First-principles data

Compound; Space group; Theory; Remark; Result
Pnma CaSnO3(010) on I-4 Hg2GeSe4(001); -; r2SCAN+rVV10; -; "W_sep 0.785 J/m²; shortest interatomic distance across the interface 2.12 angstrom; interface dipole (ID) 0.554 eV"
face-centered cubic Pd(111) on fcc Cu(111), coincidence cell 2; -; r2SCAN+rVV10; -; "W_sep 3.81 J/m²; shortest interatomic distance across the interface 2.39 angstrom; Φ(Pd) − Φ(Cu) 0.316 eV"
In0.1875Al0.125Ga0.6875As0.6875P0.3125/In0.0625Al0.1875Ga0.75As0.8125P0.1875 heterojunction on GaAs(001); -; HSE06 + SOC; -; "ΔEc (In0.0625Al0.1875Ga0.75As0.8125P0.1875 relative to In0.1875Al0.125Ga0.6875As0.6875P0.3125) 0.0807 eV; ΔEv (In0.1875Al0.125Ga0.6875As0.6875P0.3125 relative to In0.0625Al0.1875Ga0.75As0.8125P0.1875) -0.0138 eV; theoretical band gap of In0.1875Al0.125Ga0.6875As0.6875P0.3125 1.59 eV; theoretical band gap of In0.0625Al0.1875Ga0.75As0.8125P0.1875 1.65 eV"
monolayer ZrS3 on Rh(111); -; r2SCAN+rVV10; the sheet didn't stay whole; "unrelaxed work of adhesion 2.65 J/m²; interfacial spacing 1.97 angstrom; contact work function 5.21 eV; change in E_vac after adding the 2D layer -0.157 eV"
amorphous Sc0.7B0.3O1.5 on 4H-SiC; -; r2SCAN meta-GGA; a learned potential made the glass; "ρ (insulator) 2.96 g cm⁻³; ε∞ of the gate dielectric 3.35"
Cr deposited on ZrO2; -; r2SCAN meta-GGA; a learned potential made the glass; "work function of the separated electrode 4.09 eV; unrelaxed W_sep 3.36 J/m²"
tetragonal CoPt(001) on orthorhombic FeAl3Si2(001); -; r2SCAN+rVV10; -; "W_sep 4.24 J/m²; shortest interatomic distance across the interface 2.27 angstrom; Φ(CoPt) − Φ(FeAl3Si2) -0.523 eV"
Im-3m Na(100) on Fd-3m CoCr2O4(100); -; r2SCAN+rVV10; -; "shortest interatomic distance across the interface 2.31 angstrom; interface dipole (ID) -3.08 eV"
Fm-3m Cu(111) on Pm-3m NbO(100); -; r2SCAN+rVV10; -; "W_sep 3.29 J/m²; shortest interatomic distance across the interface 2.56 angstrom; Φ(Cu) − Φ(NbO) 1.61 eV"
CaMg5As4; P-3m1; HSE06 hybrid DFT; -; theoretical band gap 1.67 eV
In0.6875Al0.0625Ga0.25As0.6875P0.3125/InP0.1875As0.8125 heterojunction on InP(001); -; HSE06 + SOC; -; "ΔEc (InP0.1875As0.8125 relative to In0.6875Al0.0625Ga0.25As0.6875P0.3125) -0.207 eV; ΔEv (In0.6875Al0.0625Ga0.25As0.6875P0.3125 relative to InP0.1875As0.8125) -0.190 eV; theoretical band gap of In0.6875Al0.0625Ga0.25As0.6875P0.3125 0.907 eV; theoretical band gap of InP0.1875As0.8125 0.511 eV"
Zn0.6875Mg0.3125O/ZnO heterojunction on ZnO(10−10); -; HSE06 + SOC; this method failed a lab check: barrier for holes; ΔEv (Zn0.6875Mg0.3125O relative to ZnO) -0.252 eV
AlP(110)/Al interface; -; r2SCAN meta-GGA; -; interface energy per unit area 1.22 J/m²
cubic AlP(110)/tetragonal Ba2ZnN2(001); -; r2SCAN+rVV10 with HSE06 band edges; -; "ΔEv (AlP relative to Ba2ZnN2) -1.46 eV; ΔEc (AlP relative to Ba2ZnN2) -0.383 eV"
I4/mcm W2B(101) on P63/m Si3N4(10-10); -; r2SCAN+rVV10 with HSE06 band edges; this method failed a lab check: a barrier's change between two metals on one substrate; "n-SBH 3.67 eV; p-SBH 2.12 eV"
trigonal PtS2(0001) on rhombohedral Sb2Te3(0001); -; r2SCAN+rVV10; -; "W_sep 0.283 J/m²; shortest interatomic distance across the interface 3.42 angstrom; interface dipole (ID) 0.471 eV"
body-centered cubic Na(110) on monoclinic AlWO4(20-1); -; r2SCAN+rVV10; this method failed a lab check: work of separation; W_sep 1.64 J/m²
ScTe3; P21/m; r2SCAN+rVV10; -; "work of adhesion Wad on MgO(001) (r2SCAN+rVV10) 0.35 J/m²; r2SCAN+rVV10 interface energy with MgO(001) 1.08 J/m²"
SrCa2O3; P-3m1; r2SCAN meta-GGA; -; volume per atom 14.8 A^3/atom
monoclinic V2O5(001) on orthorhombic MoO3(100); -; r2SCAN+rVV10; -; "W_sep 0.158 J/m²; shortest interatomic distance across the interface 2.57 angstrom; interface dipole (ID) -0.0423 eV"
bilayer AlOCl; -; r2SCAN+rVV10; -; "work of separation W_sep 0.231 J/m²; interlayer shear stiffness 18.7 GPa/nm; interlayer distance between facing atomic planes 2.81 angstrom"
Im-3m W(110) on P-3m1 Sb2Te(0001); -; r2SCAN+rVV10; -; "W_sep 2.12 J/m²; shortest interatomic distance across the interface 2.65 angstrom; Φ(W) − Φ(Sb2Te) 0.706 eV"
cubic CdTe(110) covered by cubic ZrRu(110); -; r2SCAN+rVV10 with HSE06 band edges; this method failed a lab check: a barrier's change between two metals on one substrate; "n-SBH 0.0533 eV; p-SBH 1.24 eV"
Bi2Te3/phosphorene heterobilayer; -; HSE06 with r2SCAN's spin-orbit shift; -; theoretical band gap of phosphorene 1.55 eV